Relaxed structures from a DFT study of the gas-phase protolysis HfI4 + CH3CH(CH3)OH → Hf(CH3CH(CH3)O)I3 + HI

They can include metastable forms and fragments. Learned potentials proposed many of the starting structures.

A free molecule (3 C, 7 H, 1 Hf, 3 I and 1 O atoms, singlet), relaxed in ωB97X-D3(BJ):
15
pbc="F F F"
Hf -1.645 -1.471 -1.117
C 0.058 0.942 1.564
H 0.231 -0.037 2.039
H -0.983 1.242 1.756
H 0.726 1.682 2.033
C 0.328 0.859 0.069
H 0.124 1.837 -0.4
C 1.744 0.415 -0.266
H 1.953 -0.569 0.184
H 2.475 1.14 0.125
H 1.879 0.336 -1.355
O -0.59 -0.063 -0.511
I -3.581 -0.482 -2.668
I -2.658 -2.699 1.025
I -0.06 -3.132 -2.478

The reactants' complex (3 C, 8 H, 1 Hf, 4 I and 1 O atoms, singlet), relaxed in ωB97X-D3(BJ):
17
pbc="F F F"
Hf 0.884 1.978 1.419
I -1.28 1.272 2.829
I 0.723 3.661 -0.708
I 1.816 3.841 3.084
I 2.883 0.215 1.675
C 0.651 -1.533 -1.185
H 0.453 -2.614 -1.147
H 0.462 -1.19 -2.217
H 1.709 -1.361 -0.94
C -0.251 -0.808 -0.202
H -0.026 -1.125 0.826
C -1.735 -0.959 -0.487
H -2.329 -0.392 0.243
H -2.02 -2.02 -0.424
H -1.978 -0.603 -1.502
O 0.092 0.613 -0.2
H -0.055 1.025 -1.065
